Task: estimate the r²SCAN result for Ga4 Nb1 Pd4 Zr3 [Cm].
Answer: E_f -0.60 eV atom⁻¹

Task: estimate the HSE06 result for ordered Cs0.75K0.25I [Cmmm].
Answer: E_f -1.73 eV atom⁻¹

Q: What does r²SCAN give for Pt2 Ta5 V1 [P-4m2]?
A: The E_f is -0.45 eV atom⁻¹.

Q: What does PBEsol give for InGa4BAs6 [P3m1]?
A: The E_f is -0.11 eV atom⁻¹.

Q: What does r²SCAN+rVV10 give for Hf3 Se4 Te2 [C2/m] (remark: doubtful: it includes the strain energy of another functional's geometry)?
A: The E_f is -1.35 eV atom⁻¹.

Q: What does WC give for B4PAsSb2 [Amm2] (remark: doubtful: it includes the strain energy of another functional's geometry)?
A: The E_f is 0.16 eV atom⁻¹.

Q: What does LAK give for As3 B3 Ga1 P1 [Cm] (remark: doubtful: it includes the strain energy of another functional's geometry)?
A: The E_f is -0.09 eV atom⁻¹.

Task: estimate the HSE06 result for ordered Ca0.5Sr1.5Zn [P4mm] (remark: doubtful: it includes the strain energy of another functional's geometry).
Answer: E_f -0.09 eV atom⁻¹

Task: estimate the PBEsol result for ordered Cd0.4Hg0.6S [R3m].
Answer: E_f -0.38 eV atom⁻¹

Q: What does PET-OMat-S (machine-learned potential) give for Co4 Pd1 Sc5 [P4/mmm]?
A: The E_f is -0.47 eV atom⁻¹.

Q: What does r²SCAN give for Hf1 Mg2 O6 Ti1 [R3]?
A: The E_f is -3.32 eV atom⁻¹.

Task: estimate the MACE-MPA-0 (machine-learned potential) result for Al2 As1 In1 P2 [I-4m2].
Answer: E_f -0.44 eV atom⁻¹

Q: What does r²SCAN give for As1 Bi1 K2 Na4 [Pmm2]?
A: The E_f is -0.50 eV atom⁻¹.

Q: What does PBEsol give for Sr3Al2MoO9 [P-3m1]?
A: The E_f is -2.90 eV atom⁻¹.

Q: What does PET-OMAD-S (machine-learned potential) give for Pd2 Sr1 Zr1 [P4/mmm]?
A: The E_f is -0.61 eV atom⁻¹.

Q: What does PET-OMAD-S (machine-learned potential) give for S1 Se2 Te1 Zn4 [R3m]?
A: The E_f is -0.37 eV atom⁻¹.

Task: estimate the optB86b-vdW result for tetragonal indium monotelluride (remark: doubtful: it includes the strain energy of another functional's geometry).
Answer: E_f -0.27 eV atom⁻¹
In the lab, it shows a formation enthalpy of -17.2 kcal/mol, or -0.373 eV/atom (298 K).

Task: estimate the PBEsol result for Ca2 Se4 Te1 Zn3 [Imm2].
Answer: E_f -0.97 eV atom⁻¹

Q: What does r²SCAN give for I1 Li3 O1 [Pm-3m]?
A: The E_f is -1.72 eV atom⁻¹.

Task: estimate the r²SCAN result for Al1 H1 S1 [P-6m2].
Answer: E_f -0.18 eV atom⁻¹

Q: What does r²SCAN give for F6 K2 Mn1 V1 [Fm-3m]?
A: The E_f is -3.05 eV atom⁻¹.

Task: estimate the r²SCAN+rVV10 result for manganese disulfide [P-3m1].
Answer: E_f -0.90 eV atom⁻¹
In experiments on MnS2 (Pa-3), the formation enthalpy is -223.9 kJ/mol (298 K).

Task: estimate the HSE06 result for Hg1 K1 Na1 Te2 [I-4m2].
Answer: E_f -0.78 eV atom⁻¹

Q: What does PET-OMat-S (machine-learned potential) give for Ca1 Ni2 Si1 [P6_3/mmc]?
A: The E_f is -0.54 eV atom⁻¹.